{"compound": "WYN3", "space_group": "Pm", "method": "HSE06", "mean electron effective mass [electron masses]": 0.32}
{"compound": "Zn3Mg2Se5", "space_group": "R3m", "method": "r2SCAN", "mean electron effective mass [electron masses]": 0.16}
{"compound": "Sr4PBiO", "space_group": "I4mm", "method": "PBEsol", "mean electron effective mass [electron masses]": 0.23}
{"compound": "Al4CdP4S", "space_group": "R3m", "method": "LDA", "mean electron effective mass [electron masses]": 0.34}
{"compound": "ZrTl2Br5I", "space_group": "I4mm", "method": "r2SCAN", "mean electron effective mass [electron masses]": 1.33}
{"compound": "ZrTlCsF6", "space_group": "P312", "method": "vdW-DF3-opt2", "mean electron effective mass [electron masses]": 1.37}
{"compound": "Fr2KTl3Cl6", "space_group": "Amm2", "method": "r2SCAN", "mean electron effective mass [electron masses]": 0.55}
{"compound": "LiSrCuClF5", "space_group": "P1", "method": "r2SCAN", "remark": "doubtful", "mean electron effective mass [electron masses]": 3.10}
{"compound": "Sr2Ba2As2O", "space_group": "I4/mmm", "method": "r2SCAN", "mean electron effective mass [electron masses]": 0.25}
{"compound": "Cs6H4IBr", "space_group": "C2/m", "method": "r2SCAN", "mean electron effective mass [electron masses]": 0.52}
{"compound": "Ag4Li4Se3S", "space_group": "Cm", "method": "r2SCAN", "mean electron effective mass [electron masses]": 0.24}
{"compound": "K2TeBr4I2", "space_group": "I4/mmm", "method": "r2SCAN", "mean electron effective mass [electron masses]": 0.36}
{"compound": "AgMgI3", "space_group": "R-3", "method": "r2SCAN+D3(BJ)", "mean electron effective mass [electron masses]": 0.28}
{"compound": "AlGaIn3As5", "space_group": "Imm2", "method": "r2SCAN", "mean electron effective mass [electron masses]": 0.04}
{"compound": "HgPb3S2Se2", "space_group": "R3m", "method": "TASK", "mean electron effective mass [electron masses]": 0.31}
{"compound": "ZnCd2MgTe4", "space_group": "Cm", "method": "LDA", "mean electron effective mass [electron masses]": 0.10}
{"compound": "aluminum orthoarsenate", "space_group": "Cmmm", "method": "HSE06", "mean electron effective mass [electron masses]": 0.33}
{"compound": "BeCu2SnSeS3", "space_group": "P1", "method": "PBEsol+D3(BJ)", "mean electron effective mass [electron masses]": 0.12}
{"compound": "BaKP", "space_group": "F-43m", "method": "r2SCAN", "mean electron effective mass [electron masses]": 0.28}
{"compound": "AgNa2Br3", "space_group": "Immm", "method": "r2SCAN+D4", "mean electron effective mass [electron masses]": 0.32}
{"compound": "CsRbHgO2", "space_group": "I4mm", "method": "PBEsol", "remark": "doubtful", "mean electron effective mass [electron masses]": 0.80}
{"compound": "Cs2TlTaSe4", "space_group": "I-42m", "method": "TM", "mean electron effective mass [electron masses]": 0.96}
{"compound": "Zn3CdO4", "space_group": "P-43m", "method": "PBEsol", "remark": "doubtful: the gap is so narrow that the bands may be inverted", "mean electron effective mass [electron masses]": 0.05}
{"compound": "Rb5CsOTe2", "space_group": "Cm", "method": "r2SCAN", "mean electron effective mass [electron masses]": 0.31}